Calculated properties

cubic manganese iridium cobalt germanide MnIrCoGe in No. 216 was studied in r2SCAN, where its density of states within about 0.2 eV of the Fermi energy equals 0.254 states/eV per atom, its Fermi-surface average of v_F equals 6.217 10⁵ m/s, its DOS spin polarization near E_F equals 82.28 % and its largest single-site spin moment (m_max) equals 3.545 μ_B.
monoclinic KNaYScTe4 in No. 10 was studied in PBEsol, where its V/N equals 31.5 Å^3/atom.
Mo2Ru3Ir2Rh in Amm2 was studied in r2SCAN, where its total EPC strength λ equals 0.271 and its electron MFP at room temperature equals 14.14 nm.
monoclinic As2OSe2 in No. 4 was studied in PBEsol+D3(BJ) (remark: doubtful: this method may have relaxed the cell to another structure than the given one), where its V/N equals 19.3 Å^3/atom.
Within AM05, orthorhombic tin silicide SnSi3 in No. 63 ((100) in-plane biaxial strain of -2.25%, no out-of-plane cell relaxation) (remark: doubtful) is found to have an energy relative to the unstrained structure of 11.79 meV per atom.
Within r2SCAN, tetragonal intermetallic HfZr4Cu in No. 123 (lattice parameters set to HfZr4Ag values) (remark: without LO-TO splitting) is found to have a highest-frequency Γ mode without LO–TO splitting of 164 cm-1.
Cs2PoI6 in I4/m (+1.5% biaxial strain in the (001) plane) was studied in PBEsol (remark: without LO-TO splitting), where its highest-frequency Γ mode without LO–TO splitting equals 141 cm-1.
Within PET-OMat-S (machine-learned potential), hexagonal scandium niobium boride ScNb2B6 in No. 191 is found to have an elastic constant C44 of 240.2 GPa, a Poisson's ratio (Voigt–Reuss–Hill average) of 0.144, a longitudinal acoustic velocity (polycrystalline average) of 9.611 km/s, a polycrystalline shear wave velocity of 6.200 km/s and a Debye temperature from elastic constants of 958.6 K.